Calculations on cubic MgAg(100) on cubic CaS(100) with r²SCAN+rVV10 yield a minimum atom–atom distance between film and substrate of 2.64 angstrom and an interfacial dipole of 1.24 eV.
Calculations on Ta₃V₂Cr₄ (space group Imma, orthorhombic) with PBEsol yield a V/N of 14 A^3/atom.
With r²SCAN+rVV10, we obtain for orthorhombic Ru₅Si₃(100) on rhombohedral Al₂O₃(0001) a minimum atom–atom distance between film and substrate of 1.85 angstrom and an interfacial dipole of 0.743 eV.
Calculations on the cubic Pt(100)/cubic RbHgF₃(100) contact with r²SCAN+rVV10 with HSE06 band edges (remark: this method failed a lab check: a barrier's change between two metals on one substrate) yield a φ_Bn of 0.848 eV and a φ_Bp of 1.38 eV.
With r²SCAN+rVV10, we obtain for Fm-3m KCl(100) on P42/mnm TiO2(100) a separation work of 0.358 J/m², a minimum atom–atom distance between film and substrate of 2.61 angstrom and an interfacial dipole of -0.768 eV.
Calculations on a Mo₀.₇₅W₀.₂₅Se₂/MoSTe van der Waals heterostructure with HSE06 with r²SCAN's spin-orbit shift yield a calculated bandgap of MoSTe of 1.49 eV and a calculated bandgap of Mo₀.₇₅W₀.₂₅Se₂ of 1.78 eV.
Calculations on Fm-3m TiN(100) on R-3m Sb(0001) with r²SCAN+rVV10 yield a separation work of 0.637 J/m², a minimum atom–atom distance between film and substrate of 3.03 angstrom and a contact potential difference (CPD) of -1.42 eV.
With r²SCAN+rVV10, we obtain for cubic K₂O(110) on cubic CsBr(110) a separation work of 0.613 J/m², a minimum atom–atom distance between film and substrate of 2.96 angstrom and an interfacial dipole of -0.828 eV.
With HSE06 + SOC, we obtain for the junction between ZnCdSe (Zn fraction 0.4375) and Zn₀.₁₈₇₅Cd₀.₁₈₇₅Mg₀.₆₂₅S₀.₁₂₅Se₀.₈₇₅ (substrate: InP(001)) a CBM of Zn₀.₁₈₇₅Cd₀.₁₈₇₅Mg₀.₆₂₅S₀.₁₂₅Se₀.₈₇₅ relative to Zn₀.₄₃₇₅Cd₀.₅₆₂₅Se of 0.634 eV, a VBM of Zn₀.₄₃₇₅Cd₀.₅₆₂₅Se relative to Zn₀.₁₈₇₅Cd₀.₁₈₇₅Mg₀.₆₂₅S₀.₁₂₅Se₀.₈₇₅ of 0.520 eV, a calculated bandgap of Zn₀.₄₃₇₅Cd₀.₅₆₂₅Se of 1.68 eV and a calculated bandgap of Zn₀.₁₈₇₅Cd₀.₁₈₇₅Mg₀.₆₂₅S₀.₁₂₅Se₀.₈₇₅ of 2.84 eV.
With r²SCAN+rVV10, we obtain for hexagonal Sm(0001) on orthorhombic LaAsTe(101) (remark: this method failed a lab check: work of separation) a separation work of 1.70 J/m².
With r²SCAN+rVV10 with HSE06 band edges, we obtain for rhombohedral Zn₂SiO₄(213̄1) with a rhombohedral Bi₂Te₃(0001) overlayer a VBM of Bi₂Te₃ relative to Zn₂SiO₄ of 1.98 eV and a CBM of Bi₂Te₃ relative to Zn₂SiO₄ of -2.61 eV.
With r²SCAN+rVV10 with HSE06 band edges, we obtain for the tetragonal Ba₂Nb₅O₉(001)/cubic BeTe(100) contact, lattice match 2 (remark: this method failed a lab check: a barrier's change between two metals on one substrate) a φ_Bn of 0.871 eV and a φ_Bp of 1.51 eV.
With r²SCAN+rVV10 with HSE06 band edges, we obtain for tetragonal AlInP₂(001) [zincblende (100)] with a cubic KMgF₃(100) overlayer a VBM of KMgF₃ relative to AlInP₂ of -4.14 eV and a CBM of KMgF₃ relative to AlInP₂ of 3.47 eV.
Calculations on tetragonal RuO₂(101) on hexagonal Be(101̄0) with r²SCAN+rVV10 yield a separation work of 3.65 J/m², a minimum atom–atom distance between film and substrate of 1.54 angstrom and a contact potential difference (CPD) of 0.796 eV.
Calculations on P63mc BeO(10-10) on R-3m LiRhO2(0001) with r²SCAN+rVV10 with HSE06 band edges yield a VBM of BeO relative to LiRhO₂ of -4.22 eV and a CBM of BeO relative to LiRhO₂ of 1.99 eV.
With r²SCAN+rVV10 with HSE06 band edges, we obtain for P-3m1 PtSe2(0001) on R-3m KLaTe2(11-20) (remark: this method failed a lab check: a barrier's change between two metals on one substrate) a φ_Bn of 1.47 eV and a φ_Bp of 0.486 eV.
With r²SCAN+rVV10 with HSE06 band edges, we obtain for cubic AlSb(100) with a cubic NaCl(100) overlayer a VBM of NaCl relative to AlSb of -4.61 eV and a CBM of NaCl relative to AlSb of 0.520 eV.
Calculations on tetragonal Ca₄Sb₂O(001) with a cubic CaO(100) overlayer with r²SCAN+rVV10 with HSE06 band edges yield a VBM of CaO relative to Ca₄Sb₂O of -2.56 eV and a CBM of CaO relative to Ca₄Sb₂O of 1.38 eV.
Calculations on cubic Li₂AgSb(110) with a cubic NaI(110) overlayer, lattice match 3 with r²SCAN+rVV10 with HSE06 band edges yield a VBM of NaI relative to Li₂AgSb of -3.68 eV and a CBM of NaI relative to Li₂AgSb of 0.124 eV.
Calculations on rhombohedral BaSnF₆(101̄0) with a tetragonal KAlF₄(001) overlayer with r²SCAN+rVV10 with HSE06 band edges yield a VBM of KAlF₄ relative to BaSnF₆ of 2.73 eV and a CBM of KAlF₄ relative to BaSnF₆ of 4.68 eV.
With r2SCAN, we obtain for Nb₂WB₂ (space group P4/mbm, tetragonal) (partner: Cu(001), face: (0 0 1)) a work of adhesion at the interface with Cu(001) calculated with the r2SCAN functional of 3.72 J/m².
Calculations on Sc₆Mg₂O (space group Fm3̄m, cubic) (partner: GaN(10-10)) with r2SCAN yield a work of adhesion to GaN(101̄0) (r2SCAN) of 2.89 J/m², a W_ad/W_coh on GaN(101̄0) (r2SCAN) of 1.02 and a GaN(101̄0) interface energy σ_int from r2SCAN DFT of 0.39 J/m².
With r²SCAN+rVV10 with HSE06 band edges, we obtain for trigonal Pr₂O₃(0001) with a cubic BaF₂(111) overlayer (remark: 4f levels left out) a VBM of BaF₂ relative to Pr₂O₃ of -3.53 eV and a CBM of BaF₂ relative to Pr₂O₃ of 0.110 eV.
Calculations on trigonal GeO₂(101̄0) on tetragonal SeO₂(100) with r²SCAN+rVV10 yield a separation work of 0.959 J/m², a minimum atom–atom distance between film and substrate of 1.77 angstrom and an interfacial dipole of -1.58 eV.